When ScSb3Te6 [R-3m] (at 300 K) is calculated with r2SCAN+rVV10, the median speed (heat carriers along the worst direction) is 1.2 km/s and the median lifetime (heat carriers along the worst direction) is 68 ps.

When AuKO$_2$ [No. 47] (for T = 600 K) is calculated with DFT (r2SCAN), the median speed (heat carriers along the best direction) is 4.2 km/s and the median lifetime (heat carriers along the best direction) is 2.1 ps.

We ran r2SCAN+rVV10 on HfS2 [R-3m] (at 600 K) and found that its median speed (heat carriers along the worst direction) is 1.5 km/s and its median lifetime (heat carriers along the worst direction) is 21 ps.

When orthorhombic BaTiOF4 [Pbcm] (at 300 K) is calculated with DFT (r2SCAN), the median speed (heat carriers along the worst direction) is 1.4 km/s and the median lifetime (heat carriers along the worst direction) is 4.8 ps.

When BaSr2In6O12 [P-6] (at 300 K) is calculated with DFT (r2SCAN), the median speed (heat carriers along the best direction) is 2.1 km/s and the median lifetime (heat carriers along the best direction) is 4.8 ps.

We ran DFT (r2SCAN) on GaCa$_3$As$_3$ [No. 62] (for T = 300 K) and found that its median speed (heat carriers along the best direction) is 1.7 km/s and its median lifetime (heat carriers along the best direction) is 5.5 ps.

We ran r2SCAN+U on Fr2Ti2O5 [C2/m] (at 600 K) and found that its median speed (heat carriers along the best direction) is 1.6 km/s and its median lifetime (heat carriers along the best direction) is 0.65 ps.

When AgNiGaF6 [P-31c] (at 300 K) is calculated with r2SCAN+U, the median speed (heat carriers along the best direction) is 1.5 km/s and the median lifetime (heat carriers along the best direction) is 4.1 ps.

We ran DFT (r2SCAN) on CsGdMo2O8 [P2/c] (at 300 K) and found that its median speed (heat carriers along the worst direction) is 0.92 km/s and its median lifetime (heat carriers along the worst direction) is 3.4 ps.

When RbGaH2 [Pnma] (at 300 K) is calculated with DFT (r2SCAN), the median speed (heat carriers along the best direction) is 1.6 km/s and the median lifetime (heat carriers along the best direction) is 4.9 ps.

We ran r2SCAN+rVV10 on ZnSr$_2$SbP [No. 36] (for T = 600 K) and found that its median speed (heat carriers along the best direction) is 1.5 km/s and its median lifetime (heat carriers along the best direction) is 4.8 ps.

We ran r2SCAN+rVV10 on CdAs$_2$ [No. 98] (for T = 600 K) and found that its median speed (heat carriers along the best direction) is 1.7 km/s and its median lifetime (heat carriers along the best direction) is 7.3 ps.